HISS + transition-state theory with a kT/h prefactor run on a regular O atom near the interface of nitrided SiO2 on the polar faces of 4H-SiC, 1.5 Å into the amorphous SiO2 from interface 2, the C face, (000-1), of 4H-SiC against nitrided SiO2, total charge +1, reaction: H in a bond of the channel → H on the interface's O (remark: one path at one site in one model; not checked against measurements) finished: lg(kf/s⁻¹), ZPE-corrected, at 125 °C = 6.7, lg(kf/s⁻¹), ZPE-corrected, at 400 °C = 9.5, base-10 logarithm of the reverse rate constant (s⁻¹) including zero-point energy at 125 °C = -7.3, base-10 logarithm of the reverse rate constant (s⁻¹) including zero-point energy at 400 °C = 1.2